crystal & case & method & remark & result \\
\hline
Cu(111) with one top-layer Cu atom replaced by In & - & rev-vdW-DF2 & - & height of In above the clean surface's top atoms 0.69 Å; displacement of In from the lattice site 0.69 Å; distance from In to the nearest Cu 2.67 Å; Bader charge of In 0.32 e; largest displacement of a host atom 0.04 Å \\
one indium atom incorporated on the cobalt sublattice of CoSi₂ at 3.8 Å below the silicon-terminated (111) face & - & rev-vdW-DF2 & metastable, as a structure with a displaced host atom lies lower & height of In above the clean surface's top atoms -3.53 Å; displacement of In from the lattice site 0.25 Å; distance from In to the nearest Si 2.61 Å; Bader charge of In -0.14 e; largest displacement of a host atom 0.64 Å \\
In in place of one Si atom 4.4 Å below the Si-terminated C54-TiSi2(111) surface & axes a < b < c & rev-vdW-DF2 & the clean surface is partly reconstructed & height of In above the clean surface's top atoms -4.31 Å; displacement of In from the lattice site 0.08 Å; distance from In to the nearest Si 2.59 Å; distance from In to the nearest Ti 2.66 Å; Bader charge of In -0.16 e; largest displacement of a host atom 0.20 Å \\
Mo(110) with one top-layer Mo atom replaced by In & - & rev-vdW-DF2 & - & height of In above the clean surface's top atoms 0.63 Å; displacement of In from the lattice site 0.63 Å; distance from In to the nearest Mo 2.91 Å; Bader charge of In -0.10 e; largest displacement of a host atom 0.12 Å \\
In in place of one Si atom 0.6 Å below the Ni-terminated δ-Ni2Si(100) surface & axes b < a < c, In relaxes off the site & rev-vdW-DF2 & run without spin, though it may be magnetic & height of In above the clean surface's top atoms 0.24 Å; displacement of In from the lattice site 0.87 Å; distance from In to the nearest Ni 2.50 Å; Bader charge of In 0.35 e; largest displacement of a host atom 0.19 Å \\
In in place of one Al atom in the top plane of the Al-terminated γ-TiAl(110) surface & indices of the four-atom cell & rev-vdW-DF2 & - & height of In above the clean surface's top atoms 0.27 Å; displacement of In from the lattice site 0.27 Å; distance from In to the nearest Al 2.87 Å; distance from In to the nearest Ti 2.95 Å; Bader charge of In -0.55 e; largest displacement of a host atom 0.05 Å \\